Simulation summary

At the r2SCAN level, W2CoB2 (Immm) shows a formation energy of -0.42 eV atom⁻¹.

According to r2SCAN, NaSrP (F-43m) has a formation energy of -0.97 eV atom⁻¹.

According to r2SCAN, C14 FeBe2 has a formation energy of -0.23 eV atom⁻¹.

At the r2SCAN level, Ba4AlSbO8 (Cmmm) shows a formation energy of -2.78 eV atom⁻¹.

At the r2SCAN level, rhombohedral Mn5Co2 (R-3m, no. 166) shows a formation energy of -0.13 eV atom⁻¹.

At the r2SCAN level, orthorhombic AgScSe2 (P2_12_12_1, no. 19) shows a formation energy of -1.26 eV atom⁻¹.

According to r2SCAN+rVV10, monoclinic CuMg2V2O8 (P2_1/c, no. 14) has a formation energy of -2.50 eV atom⁻¹.

According to HSE06, trigonal CaMg2As2 (P-3m1, no. 164) has a formation energy of -1.07 eV atom⁻¹.